Computed values

- Hf2Si (I4/mcm), (001) surface: DFT (r2SCAN) γ_surf 2.38 J/m^2
- silver gallate (AgGaO2) (I-42d, no. 122): DFT (r2SCAN) E_form -1.33 eV per atom
- SrCd2O3 (Cmcm, no. 63): AFQMC on the volume (with the RPA's size correction) B0 (AFQMC) 93 GPa, V0 (AFQMC) 16.76 Å3/atom, ΔV/V (AFQMC − DFT) -0.4 %
- MoN (Pm-3m): DFT (r2SCAN) mass per unit volume 7.98 g/cc, energy of cohesion 5.65 eV per atom, electronic density of states at the Fermi level N(EF) 0.38 per eV per atom [expt.: MoN (phase not stated): density 9.18 g/cm³]
- Ba4FeNbO8 (P21/c, no. 14): r²SCAN+U (remark: the magnetic order is undecided) net spin moment 0.18 Bohr magnetons per atom
- Co2IrBi (Pmmn, no. 59): r²SCAN+rVV10 maximum on-site magnetic moment 1.97 Bohr magnetons, magnetisation μ0M 0.70 T, Fermi-level spin polarization magnitude 44 %
- Ag2W2O7 (Fd-3m): hybrid DFT (HSE06) calculated Eg 0.31 eV
- ZnMn2UO6 (R3, no. 146): r²SCAN+U+rVV10 E_form -2.46 eV per atom